the gas-phase oxidative addition Co(CO)3 + H2 → CoH2(CO)3 / ωB97M-V//ωB97X-D3(BJ) / Eckart tunneling coefficient of the highest-lying transition state at 100 °C: 1.2 / Eckart tunneling coefficient of the highest-lying transition state at 200 °C: 1.1 / Eckart tunneling coefficient of the highest-lying transition state at 300 °C: 1.1 / Eckart tunneling coefficient of the highest-lying transition state at 400 °C: 1
gas-phase abstraction Ni(acac)2 + OH → Ni(CH3C(O)CHC(CH2)O)(acac) + H2O, acac: acetylacetonate / ωB97M-V//ωB97X-D3(BJ) / Eckart tunneling coefficient of the highest-lying transition state at 100 °C: 1 / Eckart tunneling coefficient of the highest-lying transition state at 200 °C: 1 / Eckart tunneling coefficient of the highest-lying transition state at 300 °C: 1 / Eckart tunneling coefficient of the highest-lying transition state at 400 °C: 1
vapor-phase ligand metathesis of BCl3 with Al(CH3)3 giving BCl2CH3 and Al(CH3)2Cl / ωB97M-V//ωB97X-D3(BJ) / Eckart tunneling coefficient of the highest-lying transition state at 100 °C: 1 / Eckart tunneling coefficient of the highest-lying transition state at 200 °C: 1 / Eckart tunneling coefficient of the highest-lying transition state at 300 °C: 1 / Eckart tunneling coefficient of the highest-lying transition state at 400 °C: 1
Si(CH3)3 + H2 abstraction channel of the gas-phase H + SiH(CH3)3 reaction / ωB97M-V//ωB97X-D3(BJ) / Eckart tunneling coefficient of the highest-lying transition state at 100 °C: 1.8 / Eckart tunneling coefficient of the highest-lying transition state at 200 °C: 1.4 / Eckart tunneling coefficient of the highest-lying transition state at 300 °C: 1.3 / Eckart tunneling coefficient of the highest-lying transition state at 400 °C: 1.2
gas-phase protolysis Pt(CH3)2(cod) + HCl → Pt(CH3)(cod)Cl + CH4, cod: 1,5-cyclooctadiene / ωB97M-V//ωB97X-D3(BJ) / Eckart tunneling coefficient of the highest-lying transition state at 100 °C: 2.2 / Eckart tunneling coefficient of the highest-lying transition state at 200 °C: 1.6 / Eckart tunneling coefficient of the highest-lying transition state at 300 °C: 1.4 / Eckart tunneling coefficient of the highest-lying transition state at 400 °C: 1.3
the gas-phase abstraction Al(CH3CH(CH3)O)(CH3)2 + OH → Al(CH3CH(CH3)O)(CH2)(CH3) + H2O / ωB97M-V//ωB97X-D3(BJ) / Eckart tunneling coefficient of the highest-lying transition state at 100 °C: 1 / Eckart tunneling coefficient of the highest-lying transition state at 200 °C: 1 / Eckart tunneling coefficient of the highest-lying transition state at 300 °C: 1 / Eckart tunneling coefficient of the highest-lying transition state at 400 °C: 1
ligand-exchange reaction Cu(acac)2(g) + AlH3(g) → CuH(acac)(g) + AlH2(acac)(g), acac: acetylacetonate / ωB97M-V//ωB97X-D3(BJ) / Eckart tunneling coefficient of the highest-lying transition state at 100 °C: 1 / Eckart tunneling coefficient of the highest-lying transition state at 200 °C: 1 / Eckart tunneling coefficient of the highest-lying transition state at 300 °C: 1 / Eckart tunneling coefficient of the highest-lying transition state at 400 °C: 1
SiH(CH2)(CH3)2 + OH abstraction channel of the gas-phase O + SiH(CH3)3 reaction / ωB97M-V//ωB97X-D3(BJ) / Eckart tunneling coefficient of the highest-lying transition state at 100 °C: 4.2 / Eckart tunneling coefficient of the highest-lying transition state at 200 °C: 2.5 / Eckart tunneling coefficient of the highest-lying transition state at 300 °C: 1.9 / Eckart tunneling coefficient of the highest-lying transition state at 400 °C: 1.6
the gas-phase ligand exchange SiCl4 + SiH3N(CH3)2 → SiCl3N(CH3)2 + SiH3Cl / ωB97M-V//ωB97X-D3(BJ) / Eckart tunneling coefficient of the highest-lying transition state at 100 °C: 1 / Eckart tunneling coefficient of the highest-lying transition state at 200 °C: 1 / Eckart tunneling coefficient of the highest-lying transition state at 300 °C: 1 / Eckart tunneling coefficient of the highest-lying transition state at 400 °C: 1
gas-phase reaction WF6 + cyclo[NHSiH2NHSiH2] → W(NHSiH2NHSiH2F)F5, second reactant: a molecular model of a silazane ring of two Si; surface modeled: silicon nitride / ωB97M-V//ωB97X-D3(BJ) / Eckart tunneling coefficient of the highest-lying transition state at 100 °C: 1 / Eckart tunneling coefficient of the highest-lying transition state at 200 °C: 1 / Eckart tunneling coefficient of the highest-lying transition state at 300 °C: 1 / Eckart tunneling coefficient of the highest-lying transition state at 400 °C: 1
gas-phase protolysis Ru(CH3)Cp(CO)2 + CH3OH → Ru(CH3O)Cp(CO)2 + CH4 / ωB97M-V//ωB97X-D3(BJ) / Eckart tunneling coefficient of the highest-lying transition state at 100 °C: 2.1 / Eckart tunneling coefficient of the highest-lying transition state at 200 °C: 1.6 / Eckart tunneling coefficient of the highest-lying transition state at 300 °C: 1.3 / Eckart tunneling coefficient of the highest-lying transition state at 400 °C: 1.2
protonolysis reaction SiH3N(CH3)2(g) + N2H4(g) → SiH3NHNH2(g) + HN(CH3)2(g) / ωB97M-V//ωB97X-D3(BJ) / Eckart tunneling coefficient of the highest-lying transition state at 100 °C: 4.2 / Eckart tunneling coefficient of the highest-lying transition state at 200 °C: 2.3 / Eckart tunneling coefficient of the highest-lying transition state at 300 °C: 1.7 / Eckart tunneling coefficient of the highest-lying transition state at 400 °C: 1.5
vapor-phase ligand metathesis of SiF4 with Al(CH3)3 giving SiF3CH3 and Al(CH3)2F / ωB97M-V//ωB97X-D3(BJ) / Eckart tunneling coefficient of the highest-lying transition state at 100 °C: 1 / Eckart tunneling coefficient of the highest-lying transition state at 200 °C: 1 / Eckart tunneling coefficient of the highest-lying transition state at 300 °C: 1 / Eckart tunneling coefficient of the highest-lying transition state at 400 °C: 1
gas-phase silylation Pt(CH3)2(cod) + SiH4 → Pt(SiH3)(CH3)(cod) + CH4, cod: 1,5-cyclooctadiene / ωB97M-V//ωB97X-D3(BJ) / Eckart tunneling coefficient of the highest-lying transition state at 100 °C: 1.8 / Eckart tunneling coefficient of the highest-lying transition state at 200 °C: 1.4 / Eckart tunneling coefficient of the highest-lying transition state at 300 °C: 1.3 / Eckart tunneling coefficient of the highest-lying transition state at 400 °C: 1.2
the gas-phase oxidative addition MoCp2 + SiH2Cl2 → MoH(SiHCl2)Cp2 / ωB97M-V//ωB97X-D3(BJ) / Eckart tunneling correction factor at 100 °C for the highest transition state on the triplet path: 1 / Eckart tunneling correction factor at 200 °C for the highest transition state on the triplet path: 1 / Eckart tunneling correction factor at 300 °C for the highest transition state on the triplet path: 1 / Eckart tunneling correction factor at 400 °C for the highest transition state on the triplet path: 1
vapor-phase ligand metathesis of AlF3 with Zn(C2H5)2 giving Al(C2H5)F2 and Zn(C2H5)F / ωB97M-V//ωB97X-D3(BJ) / Eckart tunneling coefficient of the highest-lying transition state at 100 °C: 1 / Eckart tunneling coefficient of the highest-lying transition state at 200 °C: 1 / Eckart tunneling coefficient of the highest-lying transition state at 300 °C: 1 / Eckart tunneling coefficient of the highest-lying transition state at 400 °C: 1
gas-phase oxidative addition Ru(PhEt) + NH3 → RuH(PhEt)(NH2), PhEt: ethylbenzene / ωB97M-V//ωB97X-D3(BJ) (ωB97X-V for some structures) / Eckart tunneling correction factor at 100 °C for the highest transition state on the triplet path: 2.4 / Eckart tunneling correction factor at 200 °C for the highest transition state on the triplet path: 1.7 / Eckart tunneling correction factor at 300 °C for the highest transition state on the triplet path: 1.5 / Eckart tunneling correction factor at 400 °C for the highest transition state on the triplet path: 1.3
protonolysis reaction MoCl4(g) + HI(g) → MoCl3I(g) + HCl(g) / ωB97M-V//ωB97X-D3(BJ) / Eckart tunneling coefficient of the highest-lying transition state at 100 °C: 1 / Eckart tunneling coefficient of the highest-lying transition state at 200 °C: 1 / Eckart tunneling coefficient of the highest-lying transition state at 300 °C: 1 / Eckart tunneling coefficient of the highest-lying transition state at 400 °C: 1
gas-phase ligand exchange SiH2I2 + SiH2Cl2 → SiH2ClI + SiH2ClI / ωB97M-V//ωB97X-D3(BJ) / Eckart tunneling coefficient of the highest-lying transition state at 100 °C: 1 / Eckart tunneling coefficient of the highest-lying transition state at 200 °C: 1 / Eckart tunneling coefficient of the highest-lying transition state at 300 °C: 1 / Eckart tunneling coefficient of the highest-lying transition state at 400 °C: 1
gas-phase ligand exchange Pt(CH3)2(cod) + Si2H6 → PtH(CH3)(cod) + CH3SiH2SiH3, cod: 1,5-cyclooctadiene / ωB97M-V//ωB97X-D3(BJ) / Eckart tunneling coefficient of the highest-lying transition state at 100 °C: 1 / Eckart tunneling coefficient of the highest-lying transition state at 200 °C: 1 / Eckart tunneling coefficient of the highest-lying transition state at 300 °C: 1 / Eckart tunneling coefficient of the highest-lying transition state at 400 °C: 1
gas-phase reaction MoH2Cp2 + cyclo[OSiH2OSiH2OSiH2OSiH2] → MoH(OSiH2OSiH2OSiH2OSiH3)Cp2, second reactant: a molecular model of a siloxane ring of four Si; surface modeled: silica / ωB97M-V//ωB97X-D3(BJ) / Eckart tunneling coefficient of the highest-lying transition state at 100 °C: 1.1 / Eckart tunneling coefficient of the highest-lying transition state at 200 °C: 1.1 / Eckart tunneling coefficient of the highest-lying transition state at 300 °C: 1.1 / Eckart tunneling coefficient of the highest-lying transition state at 400 °C: 1
gas-phase oxidative addition Ir(C2H4)Cp + H2O → IrH(C2H4)Cp(OH) / ωB97M-V//ωB97X-D3(BJ) / Eckart tunneling coefficient of the highest-lying transition state at 100 °C: 2.3 / Eckart tunneling coefficient of the highest-lying transition state at 200 °C: 1.7 / Eckart tunneling coefficient of the highest-lying transition state at 300 °C: 1.5 / Eckart tunneling coefficient of the highest-lying transition state at 400 °C: 1.3
protonolysis reaction Al(CH3)3(g) + HCOOH(g) → Al(HCOO)(CH3)2(g) + CH4(g) / ωB97M-V//ωB97X-D3(BJ) / Eckart tunneling coefficient of the highest-lying transition state at 100 °C: 1 / Eckart tunneling coefficient of the highest-lying transition state at 200 °C: 1 / Eckart tunneling coefficient of the highest-lying transition state at 300 °C: 1 / Eckart tunneling coefficient of the highest-lying transition state at 400 °C: 1
formation of Ti(SiBrCl2)Br3 from TiBr4 and SiCl2 via gas-phase insertion / ωB97M-V//ωB97X-D3(BJ) / Eckart tunneling coefficient of the highest-lying transition state at 100 °C: 1 / Eckart tunneling coefficient of the highest-lying transition state at 200 °C: 1 / Eckart tunneling coefficient of the highest-lying transition state at 300 °C: 1 / Eckart tunneling coefficient of the highest-lying transition state at 400 °C: 1
the gas-phase ligand exchange Mo(CH2CHCH2)Cp(CO)2 + AlCl3 → MoCpCl(CO)2 + Al(CH2CHCH2)Cl2 / ωB97M-V//ωB97X-D3(BJ) / Eckart tunneling coefficient of the highest-lying transition state at 100 °C: 1 / Eckart tunneling coefficient of the highest-lying transition state at 200 °C: 1 / Eckart tunneling coefficient of the highest-lying transition state at 300 °C: 1 / Eckart tunneling coefficient of the highest-lying transition state at 400 °C: 1
vapor-phase Si2H6 addition to WO2Cl2 producing W(SiH3O)2Cl2 / ωB97M-V//ωB97X-D3(BJ) (remark: spin-contaminated) / κ_Eck at 100 °C for the highest TS along the path on the singlet PES: 1.1 / κ_Eck at 200 °C for the highest TS along the path on the singlet PES: 1.1 / κ_Eck at 300 °C for the highest TS along the path on the singlet PES: 1.1 / κ_Eck at 400 °C for the highest TS along the path on the singlet PES: 1
oxidative addition reaction Ru(CH2CHCHCH2)(CO)2 + SiH2Cl2 → Ru(CH2CHCHCH2)(SiH2Cl)Cl(CO)2 in the gas phase / ωB97M-V//ωB97X-D3(BJ) / Eckart tunneling coefficient of the highest-lying transition state at 100 °C: 1 / Eckart tunneling coefficient of the highest-lying transition state at 200 °C: 1 / Eckart tunneling coefficient of the highest-lying transition state at 300 °C: 1 / Eckart tunneling coefficient of the highest-lying transition state at 400 °C: 1
the gas-phase reaction Si(CH3)3(N(CH3)2) + SiF(OH)(OSiH3)2 → Si(CH3)3(OSiF(OSiH3)2) + HN(CH3)2, second reactant: a molecular model of a silanol beside a fluoride; surface modeled: silica / ωB97M-V//ωB97X-D3(BJ) / Eckart tunneling coefficient of the highest-lying transition state at 100 °C: 1 / Eckart tunneling coefficient of the highest-lying transition state at 200 °C: 1 / Eckart tunneling coefficient of the highest-lying transition state at 300 °C: 1 / Eckart tunneling coefficient of the highest-lying transition state at 400 °C: 1
gas-phase abstraction Ir(acac)(cod) + H → Ir(CH3C(O)CHC(CH2)O)(cod) + H2, acac: acetylacetonate, cod: 1,5-cyclooctadiene / ωB97M-V//ωB97X-D3(BJ) / Eckart tunneling coefficient of the highest-lying transition state at 100 °C: 4.7 / Eckart tunneling coefficient of the highest-lying transition state at 200 °C: 2.6 / Eckart tunneling coefficient of the highest-lying transition state at 300 °C: 1.9 / Eckart tunneling coefficient of the highest-lying transition state at 400 °C: 1.6
gas-phase reaction Mo(cyclo[CH2CHCHCHCHCHCH])(CO)2 + Si(NH2)4 → MoH(cyclo[CH2CHCHCHCHCHCH])(NHSi(NH2)3)(CO)2, second reactant: a molecular model of an amino group; surface modeled: silicon nitride / ωB97M-V//ωB97X-D3(BJ) / Eckart tunneling coefficient of the highest-lying transition state at 100 °C: 1.5 / Eckart tunneling coefficient of the highest-lying transition state at 200 °C: 1.3 / Eckart tunneling coefficient of the highest-lying transition state at 300 °C: 1.2 / Eckart tunneling coefficient of the highest-lying transition state at 400 °C: 1.1
the gas-phase oxidative addition Rh(MeCp) + Si2H6 → Rh(MeCp)(SiH3)2 / ωB97M-V//ωB97X-D3(BJ) / Eckart tunneling correction factor at 100 °C for the highest transition state on the triplet path: 1 / Eckart tunneling correction factor at 200 °C for the highest transition state on the triplet path: 1 / Eckart tunneling correction factor at 300 °C for the highest transition state on the triplet path: 1 / Eckart tunneling correction factor at 400 °C for the highest transition state on the triplet path: 1
gas-phase reaction SiCl(CH3)3 + SiF(OH)(OSiH3)2 → Si(CH3)3(OSiF(OSiH3)2) + HCl, second reactant: a molecular model of a silanol beside a fluoride; surface modeled: silica / ωB97M-V//ωB97X-D3(BJ) / Eckart tunneling coefficient of the highest-lying transition state at 100 °C: 1 / Eckart tunneling coefficient of the highest-lying transition state at 200 °C: 1 / Eckart tunneling coefficient of the highest-lying transition state at 300 °C: 1 / Eckart tunneling coefficient of the highest-lying transition state at 400 °C: 1